Calculated properties

| Crystal | System | Functional | Remark | Bond dissociation energy at 0 K [eV] |
|---|---|---|---|---|
| Ni(NH2) → Ni + NH2 (gas phase) | - | B2GP-PLYP-D3(BJ)//ωB97X-D3(BJ) | not checked against measurements; the double hybrid and the other functionals disagree; spin-contaminated; an electronic state is unsure | 1.78 |
| gas-phase dissociation Et2S → CH3CHSCH2CH3 + H | parent molecule: diethyl sulfide | ωB97M-V//ωB97X-D3(BJ) | not checked against measurements | 3.89 |
| the gas-phase dissociation InF2Br → InFBr + F | - | CCSD(T)//ωB97X-D3(BJ) | not checked against measurements | 4.49 |
| gas-phase dissociation α-terpinene → C9H13 (SMILES C[CH]C1=CC=C(C)CC1) + CH3 | parent molecule: 1-isopropyl-4-methyl-1,3-cyclohexadiene | r2SCAN-D4//ωB97X-D3(BJ) | not checked against measurements | 2.35 |
| the gas-phase dissociation Mo(NtBu)Me2 → Mo(NtBu)Me + CH3 | - | B2GP-PLYP-D3(BJ)//ωB97X-D3(BJ) | not checked against measurements | 2.67 |
| gas-phase dissociation Al(EtCp)Me → AlMe + EtCp | - | r2SCAN-D4//ωB97X-D3(BJ) | not checked against measurements | 2.15 |
| CoCl + NH2 dissociation channel of the isolated CoCl(NH2) molecule | - | B2GP-PLYP-D3(BJ)//ωB97X-D3(BJ) | not checked against measurements; an electronic state is unsure; spin-contaminated | 3.75 |
| gas-phase dissociation TeMe(SMe) → Te(SMe) + CH3 | - | PBE0-D3(BJ)//ωB97X-D3(BJ) | not checked against measurements | 2.10 |
| Fe(CO)4 + NH3 dissociation channel of the isolated Fe(CO)4(NH3) molecule | - | r2SCAN-D4//ωB97X-D3(BJ) | not checked against measurements; the double hybrid and the other functionals disagree; a ground state's spin is unsure | 1.13 |
| gas-phase bond fission of YI2(OH) yielding YI(OH) + I | - | CCSD(T)//ωB97X-D3(BJ) | not checked against measurements | 3.88 |
| the gas-phase dissociation C2F6 → CF3 + CF3 | parent molecule: hexafluoroethane | r2SCAN-D4//ωB97X-D3(BJ) | not checked against measurements | 3.79 |
| gas-phase bond fission of ZnH(OH) yielding Zn(OH) + H | - | CCSD(T)//ωB97X-D3(BJ) | not checked against measurements | 3.49 |